Simulation summary

crystal & symmetry & case & method & result \\
\hline
HfSnPtSe6 & P3m1 & on the lattice of HfSnPtS6 & LDA & computed band gap 0.0 eV \\
Bi3SbS3 & P21/m & -1% biaxial strain in the (100) plane & PBEsol & hole mass (harmonic mean over directions) 0.129 m_e; energy relative to the unstrained cell 1.573 meV/atom; mean in-plane stress, positive in tension -0.770 GPa \\
PdGeS2Se & C2/m & -0.75% biaxial strain in the (010) plane & r²SCAN+rVV10 & volume 22 Å³ per atom \\
RbGeO & I4/mmm & - & LDA & density of states within about 0.2 eV of the Fermi level 0.186 states/eV per atom \\